DFT results

Within vdW-DF, the (100) surface of Ta5W in Cmmm, #65 (d_slab = 13.8 Å) (remark: doubtful: it includes the strain energy of another functional's geometry) is found to have a surface energy of 2.53 J m-2.

The (100) surface of CeAgAs2 in P4/nmm, #129 (d_slab = 6.1 Å) was studied in r2SCAN (remark: doubtful: it includes the strain energy of another functional's geometry), where its surface energy equals 1.28 J m-2.

The (100) surface of LaAuO3 in P21/m, #11 (d_slab = 3.8 Å) was studied in SevenNet-l3i5 (machine-learned potential), where its surface energy equals 0.43 J m-2.

The (100) surface of RuIn3 in P42/mnm, #136 (d_slab = 17.5 Å) was studied in r²SCAN+rVV10 (remark: doubtful: it includes the strain energy of another functional's geometry), where its surface energy equals 1.73 J m-2.